formula  space group  case  method  remark  result
ruthenium monosilicide (RuSi)  Pm3̄m  vacancy-assisted chromium migration, Si-substitutional, in a pair with V_Si, rich limits at Δμ_i = 0 or zero vacancy formation energy, whichever is reached first, without other compounds  RPBE on r2SCAN geometries  the same calculation in r2SCAN missed its lab check; diffusion in real samples may be far faster  activation energy of diffusion with equilibrium vacancies, Ru-rich 3.48 eV; activation energy of diffusion with equilibrium vacancies, Si-rich 3.95 eV
amorphous indium gallium zinc oxide with an atomic ratio of In:Ga:Zn = 2:3:1  -  Zn atom (neighbours O at 1.91, 1.97, 2.01 and 2.05 Å; nearest metal Ga at 2.85 Å; 1.71 Å from the defect) at an O vacancy (charge +2; the missing O was bonded to 1 In, 1 Ga and 1 Zn; nearest metals Zn at 1.7 Å, Ga at 1.9 Å, In at 2.3 Å, Ga at 3.5 Å and Ga at 3.8 Å)  LAK ΔSCF on r2SCAN geometries  not checked against measurements; a learned potential made the glass; without the cell's charged background, about 0.2 eV higher per unit of positive charge  Zn 2p core-level binding energy shift relative to the Zn average in the defect-free film 0.55 eV
Si–N bond-breaking reaction between HF₂⁻ and a cluster mimicking silicon nitride (Si(OH)₃-NHSi(NH₂)₃) under aqueous conditions  -  microsolvated by 3 extra waters, 1 mol/L etchant, associative route  r2SCAN-D4/SMD//B3LYP-D4  this method missed its lab check; the vibrations don't confirm a saddle  G(TS2) − G(separated reactants) for the Si–N bond-breaking step at 25 °C -0.8 kJ/mol
Ga vacancy containing extra H near the interface of amorphous HfO₂ on amorphous InGaZnO₄  -  z = 1.0 Å into amorphous InGaZnO₄, with z = 0 at interface 1  HSE06 hybrid DFT  one site in one model; a broken-symmetry spin state  net spin magnetic moment in charge state +4 0.00 μB; d(H–O), shortest bond of the H atom, q = +4 0.963 Å; intrinsic atomic orbital charge, H atom, q = +4 0.39 e; Hirshfeld spin on the main spin-bearing atom, O, q = +4 -0.51 μB
Mg at the W(001)/TiN(001) coincidence interface  -  0.80 nm² of interface per solute atom, surface cell ratio 8:9, relative rotation 45°, residual TiN strain -0.2% / -0.2%  RPBE  the same calculation in r2SCAN missed its lab check; an idealized interface, with no sites tried inside the TiN  Rice-Wang change in work of separation per solute atom, solute on the W fracture surface (negative if embrittling) -1.66 eV
interstitial O near the interface of amorphous Al2O3 on amorphous In3GaZn2O8  -  0.3 Å into the amorphous Al2O3 from interface 1, bonded to 3 Al at charge 0, bonded to 3 Al + 1 In at charge -2  r2SCAN meta-GGA  one site in one model; the defect moves or rebonds away from this site; its depth differs with its charge; the same calculation in HSE06 missed its lab check  effective U for charge state -1 -0.45 eV
monoclinic hafnium oxide  P2₁/c  defect pair of a substitutional lanthanum impurity at the hafnium site and the hydrogen interstitial, charge 0, C1 symmetry, atom: the defect's H, with 1 O, 1 Hf and 1 La as neighbours  r2SCAN meta-GGA  -  Einstein frequency along the stiffest axis (all other atoms fixed) 3405 cm-1; ν̃_E (intermediate-stiffness axis, all other atoms fixed) 914 cm-1; Einstein wavenumber along the softest principal axis (all other atoms fixed) 659 cm-1
a-La₂O₃/a-HfO₂ interface with a nearby oxygen vacancy  -  site in the amorphous HfO₂ film, 2.2 Å off interface 2, CN = 4 (Hf)  HISS  one site in one model; the same calculation in HSE06 missed its lab check  effective U for charge state 0 0.85 eV; effective U for charge state -1 0.02 eV
RuTi  Pm3̄m  substitutional beryllium impurity at the titanium site, rich limits from the elemental reference phases or the onset of spontaneous vacancy formation, neglecting secondary compound phases  PBEsol on r2SCAN geometries  not checked against measurements; may not be converged with the cell's size  Be impurity formation energy in the Ru-rich limit, referenced to bulk Be -0.62 eV; Be impurity formation energy in the Ti-rich limit, referenced to bulk Be 0.89 eV
amorphous In-Ga mixed oxide with a molar In-to-Ga ratio of 1:1  -  Ga atom (neighbours O at 1.87, 1.87, 1.95, 1.98 and 2.20 Å; nearest metal Ga at 2.89 Å; 2.14 Å from the defect) at an O vacancy (charge +2; the missing O was bonded to 2 In and 2 Ga; nearest metals Ga at 2.0 Å, Ga at 2.1 Å, In at 2.4 Å, In at 2.5 Å and Ga at 3.2 Å)  HSE06 on r2SCAN geometries  such values missed their lab check; a learned potential made the glass  quadrupole interaction constant C_Q of the ⁷¹Ga nucleus -25.4 MHz; electric field gradient asymmetry parameter 0.08
Hacac* → acac* + H* on the Rh(100) surface  -  Hacac: acetylacetone (enol), acac: acetylacetonate  rev-vdW-DF2  not checked against measurements  reaction energy at infinite separation of the adsorbed species 0.03 eV
monoclinic arsenic telluride  -  substitutional titanium impurity at the arsenic site, 4i site, CN = 6 (Te), mean d = 2.87 Å  DD-RSH-CAM  -  nearest-neighbor Ti-Te distance (charge state +1) 2.67 Å; Ti displacement from the ideal lattice site, charge state +1 0.08 Å; nearest-neighbor Ti-Te distance (charge state 0) 2.80 Å; Ti displacement from the ideal lattice site, charge state 0 0.15 Å
Re interstitial in a-Zr₄₁Si₁₁N₄₈  -  starting positions at the largest voids, after relaxation, mean over sites  PBEsol on r2SCAN geometries  the same calculation in r2SCAN missed its lab check; a learned potential made the glass; some hops don't start from their lowest state; single hops understate the barrier to diffusion  lowest hopping barrier (single jump) 1.29 eV; saddle-point energy of the lowest-barrier hop relative to bulk Re 2.67 eV
the reaction SiH4* → SiH3* + H* on Si-terminated Mo3Si(110) precovered with 6.7 I per nm²  -  1.35 nm² cell  harmonic transition-state theory on r2SCAN+rVV10//rev-vdW-DF2  the same calculation in rev-vdW-DF2 missed its lab check on clean surfaces' barriers; the layer rearranges into a higher form than its reference, and a lower one may exist  log10 k_b (s⁻¹ per site, unit coverages) at 300 °C 9.4; log10 γ (reaction probability per gas-phase collision with the surface, no blocking by the layer, 300 °C) -8.5
gaseous CoCp(CO)  -  name: carbonyl(cyclopentadienyl)cobalt  binary-encounter-Bethe (BEB) theory on G0W0 levels//ωB97X-D3(BJ)  not checked against measurements  50 eV total electron ionisation (EI) cross-section 17.1 Å²; 70 eV total electron ionisation (EI) cross-section 18.6 Å²; 100 eV total electron ionisation (EI) cross-section 18.7 Å²; 200 eV total electron ionisation (EI) cross-section 15.8 Å²; 500 eV total electron ionisation (EI) cross-section 9.87 Å²; 1000 eV total electron ionisation (EI) cross-section 6.17 Å²
(Be, Sb) co-doped rutile TiO₂ with 1 Be and 2 Sb on Ti sites in 16 formula units  -  lowest in energy of the configurations sampled, zero-stress P1 structure, undistorted rutile axes a ≤ b, monodomain at 0 K with strain held fixed  DFT (PBEsol)  the same calculation in r2SCAN+rVV10 missed its lab check; the rutile cell is partly reconstructed; the rutile cell can't hold a distortion that may lower it; the cell is polar, so this may be a frozen ferroelectric's response; undoped rutile TiO2 comes out much too soft  ΔD/(ε_0 ΔE) along c between E = ±1 MV/cm 160; electric polarisation induced by a 1 MV/cm field in the less polarisable sense of the c axis 13.91 μC/cm²; W_st at 1 MV/cm (along c, stiffer sense) 6.19 J/cm³; polarization change ΔP from 0 to 1 MV/cm along the softer of the ±c directions 14.24 μC/cm²; ESD at 1 MV/cm (along c, softer polarity) 6.34 J/cm³
alpha-alumina  -  substitutional silicon impurity at the oxygen site, +4 charge state, Si relaxes to an interstitial-like position next to the vacated site  PBEsol (partly with r2SCAN force constants) + T-matrix  not checked against measurements; the defect's scattering is probably a little low; a charged defect's resonance can depend on the cell's size  lowest frequency of resonant phonon scattering, identified from phase shifts, sharp or broad 3.4 THz
surface reaction HCOOH_ads → CHOH_ads + O_ads on Mo(110) with 1.7 × 10¹⁴ cm⁻² of preadsorbed (CH₃)₃CN  -  1.75 nm² of surface per periodic cell  harmonic transition-state theory on rev-vdW-DF2  this method missed its lab check on clean surfaces' barriers  lg(k_fwd/s⁻¹) at 200 °C 9.0; lg(k_fwd/s⁻¹) at 300 °C 9.8; lg(k_fwd/s⁻¹) at 400 °C 10.3; log10 k_b (s⁻¹ per site, unit coverages) at 300 °C -1.8
Ta self-diffusion along the Σ5 (210)[001] symmetric tilt grain boundary in bcc Ta  -  -  DFT (PBEsol)  the same calculation in r2SCAN missed its lab check  Ta vacancy migration energy along [001] 1.50 eV; Ta vacancy migration energy along [12̄0] 0.83 eV; E_m(Ta_i) along [001], self-interstitial 1.48 eV; E_m(Ta_i) along [12̄0], self-interstitial 1.53 eV
O_i in a-Ga₂O₃  -  site mean  HISS  a learned potential made the glass; not checked against measurements; a lower hop is often missed  lowest single-hop barrier (charge -2, the spare oxide ion moves on) 1.09 eV
near-interface P–H complex (P on the Si site) in HfO₂/Si(001)  -  distance from interface 1 3.1 Å, within Si, upper (001) face adjoining HfO₂  HSE06 hybrid DFT  one site in one model; one charge is only metastable; its depth differs with its charge; this method missed its lab check  ε(+2/+1) − E_VBM, Si 2.34 eV; ε(+2/0) − E_VBM, Si 1.21 eV; ε(0/-2) − E_VBM, Si 1.74 eV
Hf₀.₅Zr₀.₅O₂ (polar orthorhombic, Pca2_1) with Mg on 3.12% of cation sites and O-site vacancies of which 1.56% of O sites are compensating and 1.56% uncompensated  -  stress-free, Zr₁₆Hf₁₅MgO₆₂ SQS supercell, one configuration  HSE06 on r2SCAN+rVV10 geometries  not checked against measurements  theoretical E_g (counting any defect levels) 2.40 eV
α-gallium nitride  -  defect pair of a substitutional calcium impurity at the gallium site and a substitutional tin impurity at the gallium site, minimum-energy configuration at every charge state  DD-r2SCAN  not checked against measurements  (0/+1) CTL above the VBM 0.54 eV; pressure coefficient of ε(+1/0) − E_V -2 meV/GPa; pressure coefficient of the energy separation from the (+1/0) level up to the CBM 40 meV/GPa
Cu(acac)2* → Cu(CH₃C(O)CHC(CH₂)O)(acac)* + H* on Al-terminated θ-CuAl₂(001) with 1.6 CH₃CH(CH₂)CH₃ nm⁻² preadsorbed  -  1.83 nm² cell, acac: acetylacetonate  rev-vdW-DF2  this method missed its lab check on clean surfaces' barriers; the surface itself rearranges; a bond is so stretched that an adsorbate may be little more than its pieces; the layer rearranges into a lower form than its reference; an adsorbed state may be short-lived; it may split as it lands; counts from the reactant's rearranged layer  activation energy (E_a) relative to the adsorbed reactant state 1.01 eV